InZr4N4 (I4/mmm) by r²SCAN → enthalpy of formation -1.6 eV per atom
Mg2SnI6 (P-31m) by r2SCAN+rVV10 → enthalpy of formation -1.0 eV per atom
HgZn36Mn2PtTe40 (Pm) by r2SCAN+rVV10 → enthalpy of formation -0.5 eV per atom
LiMnVO4 (Cmcm) by r2SCAN+U → enthalpy of formation -2.4 eV per atom
Ni2PtS (I4/mmm) by r²SCAN → enthalpy of formation -0.2 eV per atom
IrIn31Sb32 (Cm) by r2SCAN+rVV10 → enthalpy of formation -0.2 eV per atom
chalcopyrite MgSnAs2 by HSE06+D3 → enthalpy of formation -0.4 eV per atom
Li24MgZn7P4 (P3m1) by r²SCAN → enthalpy of formation -0.4 eV per atom